## In<sub>3</sub>Al<sub>2</sub>P<sub>3</sub>As<sub>2</sub> (space group Imm2), (100) surface, 4.1 Å slab
HSE06 results
surface energy per unit area: 0.56 J/m2

## Zr<sub>3</sub>Mn<sub>2</sub>Zn (space group P4/mmm), (101) surface, 9.1 Å slab
PBEsol results
surface energy per unit area: 2.04 J/m2

## TlTaSe<sub>3</sub> (space group Pnma), (010) surface, 3.6 Å slab
r2SCAN results
surface energy per unit area: 0.21 J/m2

## Ti<sub>3</sub>Ni<sub>5</sub> (space group P4/mmm), (110) surface, 6.5 Å slab
r2SCAN results
surface energy per unit area: 1.99 J/m2

## Hf<sub>4</sub>CuP (space group P4/mcc), (101) surface, 4.0 Å slab
BEEF-vdW results
remark: doubtful: it includes the strain energy of another functional's geometry
surface energy per unit area: 1.84 J/m2

## Sr<sub>4</sub>Ag (space group I4/m), (101) surface, 11.2 Å slab
HSE06 results
remark: doubtful: it includes the strain energy of another functional's geometry
surface energy per unit area: 0.45 J/m2

## La<sub>8</sub>PdSn<sub>2</sub> (space group C2/m), (001) surface, 12.9 Å slab
PET-OMat-S (machine-learned potential) results
surface energy per unit area: 0.76 J/m2

## Ta11Nb (space group Cmmm), (010) surface, 20.9 Å film
optPBE-vdW results
remark: doubtful: it includes the strain energy of another functional's geometry
surface energy per unit area: 2.46 J/m2

## Cr3B2 (space group P4/mbm), (101) surface, 6.3 Å film
PBEsol results
remark: doubtful
surface energy per unit area: 4.06 J/m2

## Zr<sub>5</sub>Ru (space group P4/mmm), (110) surface, 9.2 Å slab
HSE06 results
remark: doubtful: it includes the strain energy of another functional's geometry
surface energy per unit area: 1.62 J/m2

## Ta4Mn (space group I4/m), (110) surface, 15.3 Å film
PET-OMat-S (machine-learned potential) results
surface energy per unit area: 2.50 J/m2

## BaGaAlTe<sub>4</sub> (space group P4/nbm), (100) surface, 4.2 Å slab
PET-OMat-S (machine-learned potential) results
surface energy per unit area: 0.17 J/m2

## Ca2Pt2GaSn3 (space group Cm), (010) surface, 6.6 Å film
HSE06 results
remark: doubtful: it includes the strain energy of another functional's geometry
surface energy per unit area: 0.93 J/m2

## CrPdAs (space group P-62m), (10-10) surface, 11.2 Å slab
PET-OMat-S (machine-learned potential) results
surface energy per unit area: 0.89 J/m2

## Cd<sub>3</sub>SnSe<sub>4</sub> (space group I-42m), (100) surface, 15.6 Å slab
HSE06 results
surface energy per unit area: 0.56 J/m2

## Ag2HgGeSe2Te2 (space group Fmm2), (110) surface, 12.3 Å film
r2SCAN results
remark: doubtful: the cells may differ in a second way, such as a distortion that only some of them made, so their differences needn't come from the stated change
surface energy per unit area: 0.33 J/m2

## YbNi4As2 (space group P42/mnm), (001) surface, 3.7 Å film
HSE06 results
remark: doubtful: it includes the strain energy of another functional's geometry
surface energy per unit area: 1.43 J/m2

## ruthenium monoboride (RuB) (space group Immm), (010) surface, 4.9 Å slab
PET-OMAD-S (machine-learned potential) results
surface energy per unit area: 3.31 J/m2

## Mg<sub>3</sub>Pd (space group P6<sub>3</sub>/mmc), (11-20) surface, 11.5 Å slab
SevenNet-0 (machine-learned potential) results
surface energy per unit area: 0.65 J/m2

## BaCaF<sub>2</sub> (space group R-3m), (10-10) surface, 5.0 Å slab
SOGGA results
remark: doubtful: it includes the strain energy of another functional's geometry
surface energy per unit area: 0.52 J/m2

## FeCo<sub>4</sub>Ni<sub>8</sub> (space group C2/m), (100) surface, 3.9 Å slab
PBEsol results
surface energy per unit area: 2.92 J/m2

## Nb<sub>3</sub>WMo<sub>8</sub> (space group Immm), (001) surface, 9.5 Å slab
HSEsol results
remark: doubtful: it includes the strain energy of another functional's geometry
surface energy per unit area: 4.00 J/m2

## La<sub>2</sub>ScTiO<sub>6</sub> (space group P2<sub>1</sub>/c), (010) surface, 5.7 Å slab
HSE06 results
surface energy per unit area: 1.10 J/m2

## UBC (space group Cmcm), (100) surface, 7.2 Å film
MACE-MPA-0 (machine-learned potential) results
surface energy per unit area: 2.50 J/m2